Simulation summary

According to r2SCAN+rVV10, (2,4-dimethylpentadienyl)(ethylcyclopentadienyl)ruthenium adsorbed on bare β-Mo2N(001) (associative (non-dissociative) adsorption at 0.69 nm⁻²) (remark: partly dissociated, with a bond stretched by over 18%; the surface is metastable, as it has a lower form) has a minimum Ru-Mo distance between adsorbate Ru and surface Mo of 2.51 angstrom, a largest Δr(Ru–C) upon adsorption of 2.301 angstrom, a largest C-C bond length change upon adsorption of 0.069 angstrom and a largest Δr(C–H) upon adsorption of 0.025 angstrom.